DFT results

Fe2Pt3 (#43) was studied in DFT (r2SCAN), where its 3d-projected local density of states at the Fermi level per eV per iron atom equals 0.84 and its 5d-projected local density of states at the Fermi level per eV per platinum atom equals 0.32.

RbTl2U3Se8 (#8) was studied in r2SCAN+rVV10, where its 6s-projected local density of states at the Fermi level per eV per thallium atom equals 0.003, its 6p-projected local density of states at the Fermi level per eV per thallium atom equals 0.005, its 6d-projected local density of states at the Fermi level per eV per uranium atom equals 0.031, its 5f-projected local density of states at the Fermi level per eV per uranium atom equals 0.42 and its 4p-projected local density of states at the Fermi level per eV per selenium atom equals 0.015.